Crystal, Space group, Case, Method, Remark, Result
Tl₂NiI₂Cl₂, Fmmm, -, r2SCAN+U+rVV10, -, magnetic moment per atom 0.0 μB/atom
RbEuTiO4, P4/nmm, -, r2SCAN meta-GGA, -, magnetic moment per atom 0.9 μB/atom
monoclinic Pd₅B₂(100)/cubic PbF₂(111) Schottky contact, -, -, r2SCAN+rVV10 with HSE06 band edges, this method failed a lab check: a barrier's change between two metals on one substrate, barrier height ΦBn 1.88 eV
marcasite-type iron diselenide, -, negative charge carriers (e⁻), HSE06 with spin–orbit coupling, -, Seebeck coefficient at 300 K and a carrier concentration of 1e+18 cm⁻³ -491 μV K⁻¹; Seebeck coefficient at 300 K and a carrier concentration of 1e+19 cm⁻³ -296 μV K⁻¹; Seebeck coefficient at 300 K and a carrier concentration of 1e+20 cm⁻³ -123 μV K⁻¹; Seebeck coefficient at 300 K and a carrier concentration of 1e+21 cm⁻³ -54 μV K⁻¹
nickel iron selenide Ni₂FeSe₆, C2/m, -, r2SCAN+rVV10, -, D(EF) 0.28 per eV per atom; band value of the electronic specific heat coefficient 5.94 mJ/(mol K²)
lithium silver iridium fluoride LiAg₂IrF₈, P2/m, -, r2SCAN+rVV10, -, electric field gradient (EFG) Vzz at silver nuclei -3.35 ×10²¹ V/m²
CaMg(AsO₄)F, C2/c, Mo(As), DD-RSH-CAM, -, (0/-) charge transition level above the VBM 6.77 eV; (0/-) charge transition level below the CBM 2.07 eV
Ca-Pt-Au-Ga compound Ca₂Pt₄AuGa₃, P-4m2, -, r2SCAN meta-GGA, -, absolute value of the nuclear quadrupole coupling constant of gold 40.9 MHz; position of the highest-frequency peak in the gold NQR spectrum 20.4 MHz
monoclinic potassium hexachlorostannate(IV), -, p-type carriers, r2SCAN with spin–orbit coupling, -, maximum power factor per unit relaxation time (PF/τ) at 600 K 21 ×10¹⁰ W/(m K² s); maximum power factor per unit relaxation time (PF/τ) at 900 K 22 ×10¹⁰ W/(m K² s)
Ti-Mn-Co compound Ti₂MnCo, P4/mmm, -, r2SCAN with spin–orbit coupling, -, Ti orbital magnetic moment (spin quantization axis along b) -0.006 μB; Co orbital magnetic moment (spin quantization axis along b) 0.034 μB
barium indium oxide Ba₃In₂O₆, I4/mmm, "Inᵢ, under the most favorable growth conditions for the defect", r2SCAN with HSE06 band edges, further charges may be stable, "defect formation energy ΔHD,q (q = +3, EF = EV) -3.28 eV; defect formation energy ΔHD,q (q = +2, EF = EV) -1.28 eV; defect formation energy ΔHD,q (q = +1, EF = EV) 0.77 eV; defect formation energy ΔHD,q (q = 0, EF = EV) 2.86 eV"
Co₅Zn₂GeB₂, P4/mbm, -, r2SCAN with spin–orbit coupling, -, magnetocrystalline anisotropy energy per unit volume 0.12 MJ/m³; magnetic anisotropy energy (MAE) 0.019 meV per magnetic atom